{"formula": "boundary diffusion of Ta in hcp Ru along the (11-23)[1-100] symmetric tilt boundary", "xc": "DFT-r2SCAN", "remark": "this method missed its lab check", "solute segregation energy from the preferred site in bulk ruthenium (negative for binding) [eV]": -0.84}